Computed values

| compound | case | functional | remark | average Br–In ICOHP of added Br bonded to 2 In [eV] | mean bromine–indium bond order (ICOBI) for added bromine bound to 2 In |
|---|---|---|---|---|---|
| Br adsorbed on clean InP(110), coverage 2.7 nm⁻² | 1.47 nm² slab cell | r2SCAN+rVV10 | a rebuilt layer, which a real surface needn't reach; from a provisional projection | -3.42 | 0.55 |